ordered Mo0.5W0.5O3 (No. 1) / LDA (remark: doubtful: it includes the strain energy of another functional's geometry) / mixing energy relative to MoO3 and WO3 in the Cc structure 6.302 meV atom⁻¹